Within the study of adsorption in BEEF-vdW (on RPBE's structures), the (010) surface of La2Al3Si [Pmm2] (slab: large) is found to have a Bayesian error estimate σ for the adsorption energy of sulfur (BEEF-vdW) of 0.27 eV.

Within the study of adsorption in BEEF-vdW (on RPBE's structures), the (1 0 0) surface plane of Cu₂₄Al₅ [I4̄3m, No. 217] is found to have a Bayesian error estimate σ for the adsorption energy of sulfur (BEEF-vdW) of 0.12 eV.

Within the study of adsorption in BEEF-vdW (on RPBE's structures), the (0 0 1) surface plane of gamma′-Cu₃Al is found to have a Bayesian error estimate σ for the adsorption energy of sulfur (BEEF-vdW) of 0.19 eV.

The (1 1 1) surface plane of Cu₆Al₅ [Cmmm, No. 65] was studied in the study of adsorption in BEEF-vdW (on RPBE's structures), where its Bayesian error estimate σ for the adsorption energy of sulfur (BEEF-vdW) equals 0.22 eV.

The (1 1 1) surface plane of Cu₃As [Pm3̄m, No. 221] was studied in the study of adsorption in BEEF-vdW (on RPBE's structures), where its Bayesian error estimate σ for the adsorption energy of sulfur (BEEF-vdW) equals 0.17 eV.

Within the study of adsorption in BEEF-vdW (on RPBE's structures), the (1 0 1) surface plane of LiCu₆Zn₃ [P2₁/m, No. 11] is found to have a Bayesian error estimate σ for the adsorption energy of sulfur (BEEF-vdW) of 0.16 eV.

The (20-1) surface of Ru2O5 [C2/c] was studied in the study of adsorption in BEEF-vdW (on RPBE's structures), where its Bayesian error estimate σ for the adsorption energy of sulfur (BEEF-vdW) equals 0.38 eV.

The (1 0 1) surface plane of Cu₆ZnAl₃ [P2₁/m, No. 11] was studied in the study of adsorption in BEEF-vdW (on RPBE's structures), where its Bayesian error estimate σ for the adsorption energy of sulfur (BEEF-vdW) equals 0.18 eV.